Calculated properties

| Crystal | Space group | System | Theory | Remark | log10 of the equilibrium concentration of dissolved Cl in atoms per host atom at 100 °C | log10 of the equilibrium concentration of dissolved Cl in atoms per host atom at 400 °C | log10 of the equilibrium concentration of dissolved Cl in atoms per host atom at 800 °C |
|---|---|---|---|---|---|---|---|
| RuTi | Pm3̄m | Cl interstitial defect, HCl and H₂ partial pressures of 1 bar each, compound formation neglected | RPBE on rescaled r²SCAN geometries | not checked against measurements | -87.2 | -50.7 | -33.7 |
| MoN | Pnma | Cl interstitial defect, Cl kicks out one N and occupies its site, Cl₂ partial pressure of 1 bar, neglecting compound formation | RPBE on rescaled r²SCAN geometries | not checked against measurements; the defect's cell may have distorted, which slightly raises its energy; the small cell strains the interstitial, raising its energy | -86.5 | -50.2 | -33.3 |
| Nb₂N | P3̄1m | Cl interstitial defect, Cl kicks out one N and occupies its site, Cl₂ partial pressure of 1 bar, neglecting compound formation | r²SCAN+rVV10 on rescaled r²SCAN geometries | not checked against measurements; the lowest interstitial has a host atom off its site, which may take a high barrier to reach; in the undisturbed crystal it would dissolve less, bind to vacancies more strongly and perhaps move faster | -52.7 | -31.4 | -21.4 |
| HfB₂ | P6/mmm | Cl interstitial defect, at 1 bar Cl₂, assuming no compound formation | r2SCAN | not checked against measurements | -172.3 | -97.8 | -63.2 |
| Ta₂AlC | P6₃/mmc | Cl interstitial defect, HCl and H₂ partial pressures of 1 bar each, compound formation neglected | PBEsol on rescaled r²SCAN geometries | not checked against measurements | -44.6 | -27.3 | -19.2 |